formula & space group & system & functional & result \\
\hline
C$_2$NbTa & Imm2, orthorhombic & - & MACE-MPA-0 (machine-learned potential) & V/N 12 Å^3/atom \\
Al$_2$NiRu & P2$_1$, monoclinic & - & PBE & avg. NN distance at the Al site (13 neighbors) 2.726 Å \\
In5BN3P3 & Cm & - & r²SCAN+SOC & density of states N(E) averaged over approximately E$_F$ ± 0.4 eV 0.094 states/eV per atom \\
Ba$_2$LaO$_6$Ta & Pmm2, orthorhombic & under 2 GPa pressure & r2SCAN & V/N 18 Å^3/atom \\
Mg$_2$SSe$_2$Zn & I$\bar{4}$m2, tetragonal & - & MACE-MPA-0 (machine-learned potential) & E$_f$ -1.1 eV atom⁻¹ \\
S$_5$TaV & Amm2, orthorhombic & with the lattice vectors of TaNbS$_5$ & vdW-DF-cx & density of states N(E) averaged over approximately E$_F$ ± 0.2 eV 0.664 states/eV per atom; degree of spin polarisation around E$_F$ 33.76 %; maximum local spin moment 0.918 μB \\
CCdPr$_3$ & Pm$\bar{3}$m, cubic & - & SevenNet-l3i5 (machine-learned potential) & V/N 28 Å^3/atom \\
Cs$_2$I$_6$MnNi & P$\bar{3}$m1, trigonal & - & PET-OMat-S (machine-learned potential) & E$_f$ -0.9 eV atom⁻¹ \\
BrCsGeI$_2$ & Cm, monoclinic & - & r2SCAN & computed minimum direct band gap 0.814 eV \\
NiMo2 & P-3m1 & - & r2SCAN & E$_f$ 0.3 eV atom⁻¹ \\
C$_2$GePb$_3$ & P3m1, trigonal & - & r2SCAN & V/N 23 Å^3/atom \\
inverse spinel Mg2SnO4 & Imma & - & r2SCAN & computed energy band gap 3.5 eV \\